* CH2C(C)C(C)CHCHCC on Ru(0001): rev-vdW-DF2 net QTAIM charge on the adsorbate -1.73 e, work function shift on adsorption at 1 adsorbate per 1.02 nm² -0.71 eV, upper end of the adsorbate's harmonic vibrational spectrum 3122 1/cm
* CH3CH2C adsorbed on Si-terminated TaSi2(10-12): rev-vdW-DF2 net QTAIM charge on the adsorbate -1.65 e, work function shift on adsorption at 1 adsorbate per 1.53 nm² -0.16 eV, upper end of the adsorbate's harmonic vibrational spectrum 3006 1/cm
* H2S adsorbed on AlN(10-10), with one NH2 on each top Al and one H on each top N, coverage 1.08 per nm², intact: r²SCAN+rVV10 (remark: at best metastable, as a reacted form is lower in r2SCAN+rVV10) net atoms-in-molecules (Bader) charge on the adsorbate -0.04 e, vacuum level shift ΔE_vac due to adsorption 0.50 eV
* Mo(CH2CHCH2)Cp(CO) adsorbed on Mo(321): rev-vdW-DF2 net QTAIM charge on the adsorbate -2.80 e, work function shift on adsorption at 1 adsorbate per 1.67 nm² -0.52 eV, upper end of the adsorbate's harmonic vibrational spectrum 3094 1/cm
* next PF3 adsorbed on the (111) face of iridium with an existing adlayer of 2.9 PF3/nm², surface cell area 1.03 nm²: rev-vdW-DF2 net QTAIM charge on the adsorbate 0.15 e, change in work function due to adsorption -0.06 eV, upper end of the adsorbate's harmonic vibrational spectrum 839 1/cm
* AlHI(ads) on Al3Ta(110) with Al termination: rev-vdW-DF2 net QTAIM charge on the adsorbate -0.43 e, work function shift on adsorption at 1 adsorbate per 1.4 nm² 0.29 eV, upper end of the adsorbate's harmonic vibrational spectrum 1280 1/cm
* Ti(OiPr)4 adsorbed on bare TiN(100), coverage 0.56 per nm², intact: r²SCAN+rVV10 net atoms-in-molecules (Bader) charge on the adsorbate -0.84 e, adsorbate-induced work function change -0.47 eV
* ReO3Me adsorbed on hydroxylated α-Al2O3(0001), with 15.3 bridging OH per nm², coverage 0.73 per nm², intact: r²SCAN+rVV10 net atoms-in-molecules (Bader) charge on the adsorbate -0.10 e, vacuum level shift ΔE_vac due to adsorption -0.02 eV
* MoOCl4 adsorbed on bare monoclinic WO3(001), coverage 0.92 per nm², intact: r²SCAN+rVV10 net atoms-in-molecules (Bader) charge on the adsorbate 0.05 e, vacuum level shift ΔE_vac due to adsorption 0.01 eV
* EtCp adsorbed on Si-terminated NiSi2(111): rev-vdW-DF2 net QTAIM charge on the adsorbate -0.55 e, work function shift on adsorption at 1 adsorbate per 1.15 nm² -0.34 eV, upper end of the adsorbate's harmonic vibrational spectrum 3119 1/cm
* NH3 on the bare (110) surface of rutile TiO2, intact molecule, surface coverage 0.87 nm^-2: r²SCAN+rVV10 net atoms-in-molecules (Bader) charge on the adsorbate 0.12 e, vacuum level shift ΔE_vac due to adsorption -0.76 eV
* Cp adsorbed on Si-terminated CoSi2(111): rev-vdW-DF2 net QTAIM charge on the adsorbate -0.66 e, work function shift on adsorption at 1 adsorbate per 1.12 nm² -0.68 eV, upper end of the adsorbate's harmonic vibrational spectrum 3127 1/cm